Computed values

Formula & Space group & Case & Method & Remark & Result \\
\hline
Mo$_{2}$HfN$_{3}$ & P6$_{3}$22, hexagonal & neutral hafnium antisite on the molybdenum site (Hf$_{Mo}$) (site 2 of 2), 36-atom cell & r²SCAN+D3(BJ) & - & DOS within ~0.4 eV of E$_{F}$ 0.354 states/eV per atom \\
PdZrMg & P31m, trigonal & neutral magnesium-site vacancy (V$_{Mg}$), 27-atom cell & r2SCAN & - & DOS within ~0.4 eV of E$_{F}$ 0.735 states/eV per atom \\
In$_{2}$Au$_{4}$Pd & Cmmm, orthorhombic & substitutional silver impurity at the indium site (Ag$_{In}$), 1 in 8 & r2SCAN & - & DOS within ~0.4 eV of E$_{F}$ 0.338 states/eV per atom \\
Y$_{2}$CuGeBi & P6$_{3}$/mmc, hexagonal & neutral yttrium-site vacancy (V$_{Y}$), 30-atom cell & TASK & - & DOS within ~0.4 eV of E$_{F}$ 0.312 states/eV per atom \\
ζ-Sn$_{3}$Cu$_{10}$ & P6$_{3}$/m, hexagonal & - & MS0 & - & DOS within ~0.4 eV of E$_{F}$ 0.221 states/eV per atom \\
AgAu$_{3}$ & P6$_{3}$/mmc, hexagonal & - & PBEsol & doubtful & DOS within ~0.4 eV of E$_{F}$ 0.235 states/eV per atom \\
Gd2BiO2 & I4/mmm & - & r2SCAN & - & DOS within ~0.4 eV of E$_{F}$ 0.126 states/eV per atom; degree of spin polarisation around E$_{F}$ -3.54 %; max. atomic spin moment m$_{s}$ 6.845 μ_B \\
Ga$_{8}$N$_{3}$P$_{3}$Sb$_{2}$ & Cm, monoclinic & - & HSE12s & - & DOS within ~0.4 eV of E$_{F}$ 0.070 states/eV per atom \\
MgCuSnS4 & Imma & Sb substituting for Mg, 1 in 4 & r2SCAN & - & DOS within ~0.4 eV of E$_{F}$ 0.437 states/eV per atom \\
RuMoNbC & P-6m2, hexagonal & - & mBEEF & - & DOS within ~0.4 eV of E$_{F}$ 0.592 states/eV per atom \\
Ti$_{2}$HfSe$_{6}$ & P-31c, trigonal & - & rev-vdW-DF2 & - & DOS within ~0.4 eV of E$_{F}$ 0.353 states/eV per atom \\
D019 Ir$_{3}$W & - & - & r2SCAN & - & DOS within ~0.4 eV of E$_{F}$ 0.550 states/eV per atom; isotropic shear modulus μ (Hill approximation) 212.2 GPa; Young's modulus (Voigt–Reuss–Hill average) 537.0 GPa; C$_{11}$ 678.2 GPa; C$_{12}$ 218.6 GPa; C$_{13}$ 228.5 GPa \\
TaSi$_{2}$ & P3$_{1}$12, trigonal & substitutional molybdenum impurity at the silicon site (Mo$_{Si}$), 1 in 18 & HSE06 & - & DOS within ~0.4 eV of E$_{F}$ 0.278 states/eV per atom \\
In$_{3}$Cu$_{2}$Au$_{3}$Pd & P-62m, hexagonal & - & r2SCAN & - & DOS within ~0.4 eV of E$_{F}$ 0.306 states/eV per atom \\
Ag5Al & Cmmm & neutral Ag vacancy (site 3 of 3), 36-atom cell & PBEsol & - & DOS within ~0.4 eV of E$_{F}$ 0.300 states/eV per atom \\
VNbTi & P4/nmm, tetragonal & - & TASK & - & DOS within ~0.4 eV of E$_{F}$ 1.252 states/eV per atom \\
Re$_{2}$Mo$_{2}$S$_{5}$Se$_{3}$ & Pm, monoclinic & - & LDA & - & DOS within ~0.4 eV of E$_{F}$ 0.417 states/eV per atom \\
Mg7Au2In & I4/mmm & neutral Mg-on-Au antisite, 50-atom cell & BLYP & - & DOS within ~0.4 eV of E$_{F}$ 0.380 states/eV per atom \\
GaRh$_{2}$LaGe & I4mm, tetragonal & substitutional silicon impurity at the gallium site (Si$_{Ga}$), 1 in 5 & PBEsol & - & DOS within ~0.4 eV of E$_{F}$ 0.497 states/eV per atom \\
Co$_{8}$Nb$_{3}$Ta & P3m1, trigonal & neutral cobalt-site vacancy (V$_{Co}$) (site 2 of 4), 36-atom cell & r2SCAN & - & DOS within ~0.4 eV of E$_{F}$ 1.134 states/eV per atom; degree of spin polarisation around E$_{F}$ -15.65 %; net μ$_{spin}$ per cell 43.2 μ_B; max. atomic spin moment m$_{s}$ 1.822 μ_B \\
Ni$_{2}$La$_{5}$Sb & Fmmm, orthorhombic & substitutional tin impurity at the antimony site (Sn$_{Sb}$), 1 in 4 & r2SCAN & - & DOS within ~0.4 eV of E$_{F}$ 1.100 states/eV per atom \\
BiGaIn$_{6}$ & P4/mmm, tetragonal & - & r²SCAN+SOC & - & DOS within ~0.4 eV of E$_{F}$ 0.436 states/eV per atom \\
SnInAu & Cm, monoclinic & - & HSE06 & - & DOS within ~0.4 eV of E$_{F}$ 0.325 states/eV per atom \\
AlZn$_{8}$Mg$_{3}$ & R3m, rhombohedral & substitutional tin impurity at the aluminum site (Sn$_{Al}$), 1 in 4 & SCAN+rVV10 & doubtful & DOS within ~0.4 eV of E$_{F}$ 0.255 states/eV per atom \\
Rh$_{3}$CoMg$_{4}$Si$_{2}$ & Amm2, orthorhombic & - & HSE06 & - & DOS within ~0.4 eV of E$_{F}$ 0.327 states/eV per atom \\
NiCo & P-3m1, trigonal & neutral cobalt antisite on the nickel site (Co$_{Ni}$), 36-atom cell & PBEsol & - & DOS within ~0.4 eV of E$_{F}$ 1.063 states/eV per atom; degree of spin polarisation around E$_{F}$ -61.70 %; net μ$_{spin}$ per cell 41.94 μ_B; max. atomic spin moment m$_{s}$ 1.732 μ_B \\
Ca4LaY3Te7S & C2/m & middle pair & PBEsol & - & DOS within ~0.4 eV of E$_{F}$ 0.433 states/eV per atom; defect–defect interaction energy (negative if attractive) 0.261 eV \\
Nb$_{4}$TaSi$_{3}$ & C2/c, monoclinic & neutral niobium antisite on the tantalum site (Nb$_{Ta}$), 32-atom cell & vdW-DF-cx & - & DOS within ~0.4 eV of E$_{F}$ 0.561 states/eV per atom \\
AlAgZr & P6$_{3}$/mmc, hexagonal & - & LDA & - & DOS within ~0.4 eV of E$_{F}$ 0.772 states/eV per atom \\
WV$_{8}$ & I4/mmm, tetragonal & - & BEEF-vdW & - & DOS within ~0.4 eV of E$_{F}$ 1.494 states/eV per atom \\
InIrO$_{4}$ & P2/c, monoclinic & neutral indium-site vacancy (V$_{In}$), 24-atom cell & HSE06 & doubtful: a missing or small moment may come from starting with too little spin, or none & DOS within ~0.4 eV of E$_{F}$ 0.316 states/eV per atom \\
W$_{6}$NbTa & P4/mmm, tetragonal & - & WC & - & DOS within ~0.4 eV of E$_{F}$ 0.412 states/eV per atom \\